DFT results

crystal, space group, case, functional, remark, result
sodium zinc antimonide, P4/nmm, "Au at the Zn position, substitution level 1/8", DFT-PBE, -, electronic density of states near the Fermi level (within about 0.4 eV) 0.157 states/eV per atom
Mo4S3Se2Te3, Cm, "neutral Mo vacancy (next to 1 S, 2 Se and 3 Te), 24-atom cell, from the pure elements", PET-OMAD-S (machine-learned potential), doubtful: it includes the strain energy of another functional's geometry, formation energy 3.6 eV
ordered Sn0.75Ge0.25Se2, P-3m1, "two-dimensional crystal, 2 layers thick", optB86b-vdW, -, electron affinity (EA) 5.7 eV
Ge6Si, P-1, "Sb substituting for Ge (site 1 of 6), 1 in 24", DFT-PBE, -, length of lattice vector a 4.093 angstrom; lattice parameter b 9.099 angstrom; lattice constant c 9.983 angstrom; average distance from the dopant site to its 4 nearest neighbors 2.666 angstrom; per-atom volume change ΔV/V0 3.175 %